{"compound": "ZnCu2SiSe2Te2", "space_group": "Fmm2", "method": "DFT-HSE06", "calculated largest eigenvalue gap in the neighborhood of the Fermi level [eV]": 1.015, "calculated energy separation between the highest filled and lowest empty states [eV]": 1.015}
{"compound": "BaSnO3", "space_group": "R-3", "system": "(11-20) surface, 11.4 Å film", "method": "AM05", "CBM depth below vacuum [eV]": 2.46, "expt.": "BaSnO3 (Pm-3m): electron affinity 3.91 eV"}